DFT results

Crystal  System  Theory  Result
the gas-phase ligand exchange SiH2I2 + Al(C2H5)3 → SiH2ICH2CH3 + Al(C2H5)2I  -  ωB97X-D3(BJ)  newly formed Si–C bond distance in product 1 1.86 angstrom; MBO of the newly formed Si–C bond in product 1 1.09; q_Si (Hirshfeld, product 1) 0.30 e; new Al–I bond length in the second product 2.47 angstrom; Mayer bond order of the second product's new aluminum–iodine bond 1.15; partial atomic charge of aluminum in the second product (Hirshfeld method) 0.51 e
transition state of the gas-phase ligand exchange Pt(CH2CHCH2)2 + SiH3N(CH3)2 → Pt(CH2CHCH2)(N(CH3)2) + SiH3CH2CHCH2  singlet path, step 2 of 2  ωB97X-D3(BJ)  separation of the silicon and carbon atoms between which the reaction forms a bond 1.89 angstrom; silicon-carbon bond order from Mayer analysis for the bond that the reaction forms 1.02
transition state of the gas-phase protolysis SiH(CH3)3 + CH3C(O)OH → SiH(CH3)2(OC(CH3)(O)) + CH4  singlet path  ωB97X-D3(BJ)  distance between the Si and C atoms of the bond being broken 2.13 angstrom; order of the breaking silicon-carbon bond from Mayer analysis 0.67; distance between the H and O atoms of the bond being broken 1.30 angstrom; order of the breaking hydrogen-oxygen bond from Mayer analysis 0.41; incipient Si–O bond distance 2.03 angstrom; Mayer bond index for the forming Si-O bond 0.55